- amorphous InGaZnO4, O vacancy holding two H (charge +1; as one H on metal and a hydroxyl; the missing O was bonded to 1 In and 2 Ga; nearest metals Ga at 2.0 Å, Ga at 2.2 Å, In at 2.3 Å, Zn at 2.9 Å and Zn at 3.0 Å): DFT (r2SCAN) (remark: not checked against measurements; a learned potential made the glass; it may ionize in a larger cell; this form is never the stable one in HSE06) square root of the second central moment of the full EPR spectrum due to In, Ga and H hyperfine interactions 598.2 mT, square root of the second central moment of the full EPR spectrum due to In, Ga and H hyperfine interactions without the nucleus contributing most 49.5 mT, fractional spin participation ratio in a supercell of approximately 170 atoms 0.044